{"compound": "one Sn atom on free-standing monolayer 1T-ZrS2 with one S vacancy in the upper face", "system": "where it lands from below", "method": "r2SCAN+rVV10", "Bader charge of Sn [e]": 1.07, "shortest Sn-S distance [Å]": 2.60, "shortest Sn-Zr distance [Å]": 3.27}
{"compound": "tetragonal rutile tin dioxide", "system": "vacancy–Sb complex (Vac_Sn–Sb_Sn), in the q = -3 charge state", "method": "r²SCAN", "Bader charge of Sn (mean over 2 atoms 4.5 Å from the defect's centre) [e]": 2.54, "Bader charge of Sn (mean over 2 atoms 4.6 Å from the defect's centre) [e]": 2.56, "Bader charge of Sn (one atom 4.9 Å from the defect's centre) [e]": 2.55}
{"compound": "rhenium", "space_group": "P6₃/mmc", "system": "Sn replacing Re at the I_2 fault, (0001) plane,", "method": "r²SCAN", "Bader charge of Sn (on the site nearest the fault plane) [e]": 0.38, "distance from Sn to its nearest atom (on the site nearest the fault plane) [Å]": 2.849, "Bader charge of Sn (far from the fault) [e]": 0.31, "distance from Sn to its nearest atom (far from the fault) [Å]": 2.813, "relaxation volume (far from the fault) [Å³]": 4.6}
{"compound": "one Sn interstitial in carbon-doped oxide (SiCOH) with one in four bridges being CH₂", "system": "charge state q = +2, lowest-energy site per supercell, averaged over supercells", "method": "r²SCAN", "remark": "the glass is a bond-switching model", "Bader charge of Sn [e]": 1.55, "net spin moment [μB]": 0}
{"compound": "zirconium nitride", "space_group": "Fm3̄m", "system": "interstitial Sn diffusion", "method": "r²SCAN", "Bader charge of Sn (at the transition state) [e]": 0.07, "magnetic moment of Sn (at the transition state) [μB]": 0.0, "relaxation volume (at the transition state) [Å³]": 35.7, "shortest Sn-N distance (at the transition state) [Å]": 2.06, "shortest Sn-Zr distance (at the transition state) [Å]": 2.42}
{"compound": "single interstitial Sn atom in a-SiO₂", "system": "+1 charge state, average over supercells", "method": "r²SCAN", "remark": "a learned potential made the glass", "Bader charge of Sn (at the start of migration) [e]": 0.87, "net spin moment (at the start of migration) [μB]": 1, "distance from Sn to its nearest atom (at the start of migration) [Å]": 2.42, "strain energy of the glass (at the start of migration) [eV]": 0.43}
{"compound": "single interstitial Sn atom in a-Ta₅₀N₃₂O₁₈", "system": "relaxed from the largest voids, site-averaged", "method": "r²SCAN", "remark": "a learned potential made the glass", "Bader charge of Sn (at the easiest hop's saddle) [e]": 0.63, "Bader volume of Sn (at the easiest hop's saddle) [Å³]": 20.8, "magnetic moment of Sn (at the easiest hop's saddle) [μB]": 0.0, "distance from Sn to its nearest atom (at the easiest hop's saddle) [Å]": 2.33}
{"compound": "bare Ir(111) surface", "system": "Sn atom (in Cl3Sn; bonded to 3 Cl, and to Ir of the surface) of reacted SnCl4 (split into Cl3Sn (on Ir) and Cl (on Ir)), areal coverage of 0.98 per square nanometer", "method": "r2SCAN on r2SCAN+rVV10 geometries", "remark": "other products may be lower", "Bader charge of Sn (ground state) [e]": 1.07, "Bader charge of Sn (with the core hole, counting its charge) [e]": 1.11, "adsorbate's gain of Bader electrons with the core hole (which overstates the charge transfer)": 0.90}
{"compound": "wurtzite AlN", "space_group": "P63mc", "system": "Sn on Al's site, charge -1, atom: Sn with 4 N at 2.16 to 2.68 Å, part of the defect", "method": "r²SCAN", "Bader charge of Sn (ground state) [e]": 1.05}
{"compound": "aluminum arsenide", "space_group": "F4̄3m", "system": "Sn_As at the ISF on the (111) plane, in the q = -1 charge state", "method": "r²SCAN", "Bader charge of Sn (on the site nearest the fault plane) [e]": -2.12, "distance from Sn to its nearest atom (on the site nearest the fault plane) [Å]": 2.559, "Bader charge of Sn (far from the fault) [e]": -2.13, "distance from Sn to its nearest atom (far from the fault) [Å]": 2.555}
{"compound": "one Sn atom on free-standing monolayer 1H-WSe2 with a vacancy of one W and three of its Se neighbours (cut from the upper face)", "system": "where it lands from below", "method": "r2SCAN+rVV10", "Bader charge of Sn [e]": 0.52, "Hirshfeld moment of Sn [μB]": 0.00, "net spin moment [μB]": 0, "shortest Sn-W distance [Å]": 2.82}
{"compound": "β-Si₃N₄(0001) slab terminated by 6.0 NH₂ and 6.0 NH per square nanometer of surface", "system": "Sn atom (bonded to 4 Cl, and to N of the surface) of intact adsorbed SnCl4, areal coverage of 0.67 per square nanometer", "method": "r2SCAN on r2SCAN+rVV10 geometries", "remark": "less sure, as electrons probably drifted into a level that the hole pulls down", "Bader charge of Sn (with the core hole, counting its charge) [e]": 2.25, "adsorbate's gain of Bader electrons with the core hole (which overstates the charge transfer)": 0.28}
{"compound": "m-hafnium oxide", "system": "Sn–Al complex (Sn_Hf–Al_Hf), charge -1, atom: Sn with 7 O at 2.04 to 2.60 Å, part of the defect", "method": "r²SCAN", "Bader charge of Sn (ground state) [e]": 2.53}
{"compound": "one Sn atom on free-standing monolayer h-BN with a divacancy", "system": "where it lands", "method": "r2SCAN+rVV10", "Bader charge of Sn [e]": 1.09, "Hirshfeld moment of Sn [μB]": 0.00, "net spin moment [μB]": 0, "shortest Sn-N distance [Å]": 2.08}
{"compound": "IGZO", "space_group": "P2/m", "system": "Sn–Li complex (Sn_In–Li_Zn), Ga and Zn ordered in rows, charge 0, on the In site with 6 O at 2.17 to 2.23 Å, atom: Sn with 6 O at 2.05 to 2.14 Å, part of the defect", "method": "r²SCAN", "Bader charge of Sn (ground state) [e]": 2.48}
{"compound": "Sn on free-standing graphene with a quadruple vacancy formed by removing one C and its three nearest neighbours", "system": "relaxed adsorption geometry", "method": "r2SCAN+rVV10", "Bader charge of Sn [e]": 0.96, "Hirshfeld moment of Sn [μB]": 0.04, "net spin moment [μB]": 1, "shortest Sn-C distance [Å]": 2.15}